bare Mo(110), reaction MoO2Cl2 → MoO2Cl* + Cl* at a full inhibitor layer of phenol (bound by phenol → C6H5O* + ½ H2; 2.6 per nm²), 1.54 nm² cell | rev-vdW-DF2//r²SCAN+rVV10 (remark: not checked against measurements) | reaction energy with the products still adsorbed, referenced to the separated reactants -0.15 eV
elementary step CHCCHCCHCHO* + O* → CHCCHCCHCO* + OH* on Ru(0001) | r²SCAN+rVV10//rev-vdW-DF2 (remark: not checked against measurements) | reaction energy with each species adsorbed separately 0.34 eV